DFT results

At the r2SCAN level, PtB5P7O26 (P2, No. 3) shows an energy of formation of -2.28 eV per atom.
At the r2SCAN level, Ti2Fe2Ir2ZnSi (P4mm, No. 99) shows an energy of formation of -0.60 eV per atom.
At the r2SCAN level, A-type Dy2O3 shows an energy of formation of -3.86 eV per atom. In experiments on Dy2O3 (Ia-3), the formation enthalpy is -446.8 kcal/mol (298 K).
According to r2SCAN, CoNiSi4 (P4/mmm, No. 123) has an energy of formation of -0.42 eV per atom.